Compound  Space group  Case  Method  Remark  Result  experiment
ZrSiCSn  No. 156  in the GeSiCSn lattice  MS2  -  D(E) averaged from about 0.4 eV below to about 0.4 eV above E$_F$ 0.527 states/eV per atom  -
face-centered cubic Ru  -  -  LDA  -  D(E) averaged from about 0.4 eV below to about 0.4 eV above E$_F$ 1.113 states/eV per atom  -
Ta$_5$ZrCN$_5$  No. 156  -  r²SCAN  -  D(E) averaged from about 0.4 eV below to about 0.4 eV above E$_F$ 0.235 states/eV per atom  -
Co$_2$CuO$_2$S$_2$  No. 74  +1% uniaxial strain parallel to [001]  GGA-PBEsol  doubtful  D(E) averaged from about 0.4 eV below to about 0.4 eV above E$_F$ 0.561 states/eV per atom  -
HfTa5C6  C2/m  +2.25% shear strain between [010] and [001]  LDA (VWN)  -  D(E) averaged from about 0.4 eV below to about 0.4 eV above E$_F$ 0.305 states/eV per atom  -
NbTaC$_2$  No. 12  C2/m configuration  GGA-PBEsol  -  D(E) averaged from about 0.4 eV below to about 0.4 eV above E$_F$ 0.333 states/eV per atom; polycrystalline shear modulus in the Voigt-Reuss-Hill approximation 223.1 GPa; Young's modulus (Voigt–Reuss–Hill average) 547.0 GPa; largest normal-mode wavenumber at the simulation cell's Brillouin-zone center 677.4 1/cm; ΔE vs. Cm order -0.141 meV atom⁻¹  -
SbB$_5$N$_6$  No. 156  -  r2SCAN+D3(BJ)  -  D(E) averaged from about 0.4 eV below to about 0.4 eV above E$_F$ 0.040 states/eV per atom  -
WMo2ReS8  Pmm2  -  r2SCAN+D3(BJ)  -  D(E) averaged from about 0.4 eV below to about 0.4 eV above E$_F$ 0.227 states/eV per atom  -
Pt$_8$Ge$_3$Si$_5$  No. 6  ε$_{biax}$ = +0.5% in the (001) plane  rSCAN  -  D(E) averaged from about 0.4 eV below to about 0.4 eV above E$_F$ 0.251 states/eV per atom  -
RuCo3Si8  Cmmm  -0.75% biaxial strain in the (001) plane  GGA-PBE  -  D(E) averaged from about 0.4 eV below to about 0.4 eV above E$_F$ 0.397 states/eV per atom  -
ZrHfGe$_2$Se$_8$  No. 21  pressurized to 2 GPa  GGA-PBE  -  D(E) averaged from about 0.4 eV below to about 0.4 eV above E$_F$ 0.630 states/eV per atom  -
Hf2NbTi3C6  C2/m  -3.6% biaxial strain in the (001) plane  GGA-PBE  -  D(E) averaged from about 0.4 eV below to about 0.4 eV above E$_F$ 0.209 states/eV per atom; strain energy E$_s$ 60.68 meV atom⁻¹; average in-plane stress (tensile positive) -25.26 GPa  -
magnetite (Fe$_3$O$_4$)  -  -  GGA-PBEsol  not the ground state  D(E) averaged from about 0.4 eV below to about 0.4 eV above E$_F$ 1.064 states/eV per atom; spin polarisation in the vicinity of the Fermi level -25.75 %; highest spin magnetic moment among all atomic sites 3.655 μ_B  ordered moment = 3.82 μB (for Fe, A site, polarized neutron diffraction)
TaFeSe$_4$  No. 187  ferromagnetic configuration  vdW-DF-cx  -  D(E) averaged from about 0.4 eV below to about 0.4 eV above E$_F$ 0.652 states/eV per atom; spin polarisation in the vicinity of the Fermi level -9.84 %; highest spin magnetic moment among all atomic sites 1.856 μ_B  -
V$_2$Nb$_4$C$_3$N$_3$  No. 156  -  r2SCAN+rVV10+SOC  -  D(E) averaged from about 0.4 eV below to about 0.4 eV above E$_F$ 0.487 states/eV per atom  -
Mo3ReS8  Pmm2  +1% uniaxial strain along [100]  GFN1-xTB (tight binding)  -  D(E) averaged from about 0.4 eV below to about 0.4 eV above E$_F$ 0.232 states/eV per atom  -
Li6CoMnN4  I222  +0.75% biaxial strain in the (001) plane  GGA-PBEsol  doubtful  D(E) averaged from about 0.4 eV below to about 0.4 eV above E$_F$ 0.405 states/eV per atom; strain energy E$_s$ 0.820 meV atom⁻¹; average in-plane stress (tensile positive) 2.432 GPa  -
Nb$_7$TiN$_8$  No. 47  -  vdW-DF-C09  -  D(E) averaged from about 0.4 eV below to about 0.4 eV above E$_F$ 0.475 states/eV per atom  -
Ruddlesden-Popper CoLa$_2$O$_4$  No. 139  ferromagnetic configuration  GGA-PBE  doubtful: the average over energy may be far from the value at the Fermi level itself, and can even change the other way  D(E) averaged from about 0.4 eV below to about 0.4 eV above E$_F$ 0.316 states/eV per atom  -
NiCo$_2$RuSi$_8$  No. 12  ε$_{biax}$ = +0.5% in the (010) plane  GGA-PBE  doubtful: the average over energy may be far from the value at the Fermi level itself, and can even change the other way  D(E) averaged from about 0.4 eV below to about 0.4 eV above E$_F$ 0.375 states/eV per atom  -
Ta4NbVN6  P-6  at 5 GPa  AM05  -  D(E) averaged from about 0.4 eV below to about 0.4 eV above E$_F$ 0.198 states/eV per atom  -
VWSe$_4$  No. 14  non-spin-polarized  GGA-PBE  -  D(E) averaged from about 0.4 eV below to about 0.4 eV above E$_F$ 0.801 states/eV per atom; energy relative to the solution obtained from ferromagnetic initial spins 189.1 meV per V atom  -
MoWN2  P-6m2  P-6m2 order with 25% unlike pairs  LAK  -  D(E) averaged from about 0.4 eV below to about 0.4 eV above E$_F$ 0.563 states/eV per atom  -
Ru$_2$NbSr$_3$O$_9$  No. 65  ε$_{biax}$ = +2% in the (001) plane  GGA-PBE  -  D(E) averaged from about 0.4 eV below to about 0.4 eV above E$_F$ 0.390 states/eV per atom; spin polarisation in the vicinity of the Fermi level -23.39 %; highest spin magnetic moment among all atomic sites 0.842 μ_B; strain energy E$_s$ 10.58 meV atom⁻¹; average in-plane stress (tensile positive) 6.009 GPa  -